compound & symmetry & system & theory & remark & result \\
\hline
Ti₅CN₄ & C2/m & - & GFN1-xTB (tight binding) & without LO-TO splitting & highest optical phonon frequency at Γ 536 cm-1 \\
TiW₂MoS₈ & P3m1 & [112̄0] axis strained uniaxially by +3% & GFN1-xTB (tight binding) & - & DOS within ~0.4 eV of EF 0.260 states/eV per atom; strain energy 7.102 meV per atom; uniaxial stress (tension positive) 4.255 GPa \\
Y₂HfTiO₇ & Cm & (010) plane strained biaxially by -3% & GW (G0W0@PBE) & - & theoretical lowest direct band-gap energy E_dir 6.261 eV \\
VCrMo4N6 & P3m1 & - & GGA-PBE & - & ρ_calc 8.272 g/cm^3; mean NN distance 2.122 Å; unit cell dimension a 2.824 Å; cell length c 16.59 Å; average distance from the V site to its 6 nearest neighbors 2.075 Å \\
CsCu₂Br₃ & Cmcm & - & WC & without LO-TO splitting & highest optical phonon frequency at Γ 201 cm-1 \\
YAlO3 & Imma & - & SevenNet-0+D3(BJ) (machine-learned potential) & - & Debye temperature from elastic constants 628.3 K \\
BiRuO₃ & R3c & - & PW91 & doubtful: it includes the strain energy of another functional's geometry & formation energy -0.93 eV atom⁻¹ \\
CdHgZn₂Te₄ & I4̄ & - & Stillinger-Weber (force field) & without LO-TO splitting & highest optical phonon frequency at Γ 264 cm-1 \\
Cd₃STe₂ & I4̄m2 & - & r²SCAN & - & atomic volume 31.7 Å³/atom \\
CuIn & R3̄m & - & optB88-vdW & doubtful: it includes the strain energy of another functional's geometry & energy difference ΔE with respect to the Imma phase 54.78 meV per atom \\
Th2SbPTe2 & P-4m2 & - & SevenNet-0 (machine-learned potential) & - & atomic volume 28.0 Å³/atom \\
SiSn & P6₃mc & - & HSE & - & theoretical lowest direct band-gap energy E_dir 0.656 eV \\
W₂Cu & Fm3̄m & - & PET-OMat-S (machine-learned potential) & - & atomic volume 16.4 Å³/atom \\
TiSiO4 & P2 & -3.6% uniaxial strain along [010], other dimensions held & SCAN & doubtful & hole effective mass (harmonic mean over directions) 2.265 m0 \\
WMoN2F2 & P-6m2 & - & LDA & doubtful: it includes the strain energy of another functional's geometry & formation energy -0.48 eV atom⁻¹ \\
GdFeO3-type bismuth manganite & - & - & PBE+U & - & atomic volume 12.5 Å³/atom \\
Ca₂NI & R3̄m & - & GGA-PBE & - & formation energy -1.22 eV atom⁻¹ \\
Sn₂Se₃Te & P3m1 & - & PBE+D3(BJ) & - & formation energy -0.15 eV atom⁻¹ \\
carrollite (copper cobalt sulfide) & - & - & GGA-PBE & - & formation energy -0.42 eV atom⁻¹ \\
YScInN3 & P3m1 & -0.8% biaxial strain in the (10-10) plane & GGA-PBEsol & - & static k value 43.2 \\
Sr₂SnS₄ & Ama2 & (010) plane strained biaxially by -2.4% & GGA-PBEsol & - & longest S–neighbour distance in the first coordination sphere 2.431 Å; lattice strain Δd/d0 of the (010) planes 2.146 % \\
In₄BP₃Sb₂ & R3m & - & PET-MAD-S 1.6 (machine-learned potential) & - & formation energy 0.08 eV atom⁻¹ \\
ScBiMn2O6 & R3 & +3.6% uniaxial strain along [0001] & rSCAN & - & maximum spin magnetic moment on a single atom 4.105 μ_B \\
HfZrN2 & C2/m & - & MACE-MPA-0 (machine-learned potential) & - & formation energy -1.79 eV atom⁻¹ \\
La₂YAl₃O₉ & P4/mmm & ε_biax = +1.5% in the (001) plane, all other strains zero & GGA-PBE & - & average electron effective mass 0.57 m0 \\
CdSnPBi & R3m & - & GGA-PBEsol & doubtful: it includes the strain energy of another functional's geometry & formation energy 0.04 eV atom⁻¹ \\
InGaN₂ & P3m1 & - & GGA-PBE & without LO-TO splitting & highest optical phonon frequency at Γ 619 cm-1 \\
Co₆CrO₈ & P1̄ & - & PBE+U & - & atomic volume 10.2 Å³/atom \\
ErP₂ & P6/mmm & - & MACE-MPA-0 (machine-learned potential) & - & formation energy -0.71 eV atom⁻¹ \\
NaCrN2 & I-42d & -1.6% biaxial strain in the (001) plane & AM05 & - & total magnetic moment per atom 0.16 μB per atom \\
Hf₂ZrO₆ & Immm & - & GGA-PBE & - & unit cell dimension a 3.598 Å; unit-cell parameter b 5.088 Å; cell length c 10.79 Å; ρ_calc 9.149 g/cm^3; mean NN distance 2.197 Å \\
Ge₂Si₅C₅ & Cm & applied [010]–[100] shear of +1.12% & r2SCAN+D3(BJ) & - & DOS within ~0.4 eV of EF 0.119 states/eV per atom; strain energy 0.037 meV per atom; shearing stress (τ) 0.071 GPa \\